DFT results

At the LAK on r²SCAN geometries level, a Ga atom (bonded to 5 O; 3.78 Å from the defect) at an O vacancy (charge +2; the missing O was bonded to 1 In, 1 Ga and 1 Zn; nearest metals Zn at 2.2 Å, In at 2.4 Å, Ga at 2.7 Å, Ga at 3.2 Å and Ga at 3.8 Å) in amorphous In-Ga-Zn oxide (In:Ga:Zn = 1:4:1) (remark: such values missed their lab check; a learned potential made the glass; the sign means little, as η is near 1) shows a quadrupole coupling C_Q of ⁷¹Ga of 11.1 MHz.

According to HSE06 on r²SCAN geometries, a Ga atom (bonded to 5 O; 3.39 Å from the defect) at an O vacancy holding two H (charge 0; as two H on metals; the missing O was bonded to 2 Ga and 1 Zn; nearest metals Zn at 1.7 Å, Ga at 2.3 Å, Ga at 2.3 Å, Zn at 3.4 Å and Ga at 3.4 Å) in a-Ga-Zn-O (cation ratio Ga:Zn = 1:2) (remark: such values missed their lab check; a learned potential made the glass) has a quadrupole coupling C_Q of ⁷¹Ga of -17.6 MHz.

At the HSE06 on r²SCAN geometries level, a Ga atom (bonded to 4 O; 3.76 Å from the defect) at interstitial H (charge -1; as H on metal; nearest metals Zn at 1.7 Å, In at 1.8 Å, In at 2.6 Å, In at 3.3 Å and Ga at 3.7 Å) in amorphous In-Ga-Zn oxide (In:Ga:Zn = 3:2:1) (remark: such values missed their lab check; a learned potential made the glass; usually not the lowest form at this charge) shows a quadrupole coupling C_Q of ⁷¹Ga of 13.8 MHz.

At the r²SCAN level, a Ga atom (bonded to 4 O; 3.74 Å from the defect) at interstitial H (charge -1; as H on metal; nearest metals Ga at 1.5 Å, Ga at 2.4 Å, Ga at 2.8 Å, Ga at 3.1 Å and Ga at 3.3 Å) in a-InGaZnO (In:Ga:Zn = 2:3:1) (remark: such values missed their lab check; a learned potential made the glass; usually not the lowest form at this charge; includes a lasting rearrangement of the glass; the sign means little, as η is near 1) shows a quadrupole coupling C_Q of ⁷¹Ga of 13.0 MHz and a field-gradient asymmetry η of 0.91.